| crystal | case | functional | remark | result |
|---|---|---|---|---|
| SiH4 adsorbed on α-cristobalite SiO2(101) with a mixed termination of 2.4 trimethylsiloxy and 2.4 OH nm⁻² | coverage 0.61 per nm², intact | r2SCAN+rVV10 | not checked against measurements; one of several forms of this termination | binding energy to the surface (negative if bound) -0.28 eV |
| BuPO3H2 adsorbed on Mo(110), with half a layer of O in threefold hollows (2×1) | coverage 0.55 per nm², intact | vdW-DF2 | not checked against measurements; at best metastable, as a reacted form is lower in r2SCAN+rVV10 | binding energy to the surface (negative if bound) -1.74 eV |
| Si(100)-(2×1) with one Cl on each dimer atom and adsorbed OH | coverage 0.85 per nm², intact | ωB97M-V//r2SCAN+rVV10 | not checked against measurements; at best metastable, as a reacted form is lower in r2SCAN+rVV10; a bond of the surface opens | binding energy to the surface (negative if bound) -2.76 eV |
| HCl/fluorinated rutile-TiO2(110) (F_t 5.2 nm⁻², F_br 5.2 nm⁻²) | coverage 0.87 per nm², intact | r2SCAN+rVV10 in VASP | not checked against measurements; depends on the slab's thickness; the surface is metastable, as it has a lower form | binding energy to the surface (negative if bound) -0.22 eV |
| HCl adsorbate on the silicon-terminated (111) face of C54-structured TiSi2 already covered by 8.8 additional silicon atoms per square nanometer | 1.36 nm² cell | rev-vdW-DF2 | this method missed its lab check on clean surfaces | ΔE_ads (negative for stable adsorption) -0.25 eV; coverage-induced change in adsorption energy from the clean surface (positive if weaker) -0.02 eV |
| MeCHO adsorbed on Ru(0001), with a full layer of H in fcc hollows | coverage 0.99 per nm², intact | rev-vdW-DF2 | not checked against measurements; at best metastable, as a reacted form is lower in r2SCAN+rVV10 | binding energy to the surface (negative if bound) -0.25 eV |
| SiMe3(OMe) adsorbed on hydroxylated monoclinic HfO2(-111), with 2.3 terminal OH and 2.3 bridging OH per nm² | coverage 0.76 per nm², intact | rev-vdW-DF2//r2SCAN+rVV10 | not checked against measurements; at best metastable, as a reacted form is lower in r2SCAN+rVV10 | binding energy to the surface (negative if bound) -1.10 eV |
| HF on (2×1) Si0.5Ge0.5(100) with the dimer dangling bonds saturated by hydrogen, one H per dimer atom | coverage 0.82 per nm², intact | RPA@PBEsol//r2SCAN+rVV10 | not checked against measurements; one random arrangement of the alloy | binding energy to the surface (negative if bound) -0.11 eV |